Computed values

* monoclinic ZrO2 (P2_1/c), nitrogen-nitrogen pair (N_O–N_O), charge +2, spin 1, on the O site with 3 Zr at a mean 2.09 Å and the O site with 3 Zr at a mean 2.09 Å, about C1 symmetry, nucleus: Zr with 6 O at 2.07 to 2.26 Å and 1 N at 2.28 Å, 2.28 Å from the atom with the most spin: HSE06 hybrid DFT (remark: the ground state is unsure; the isotropic part is numerically unsure by about 3 MHz; the isotropic part lacks core polarization) isotropic ⁹¹Zr HFCC -20.8 MHz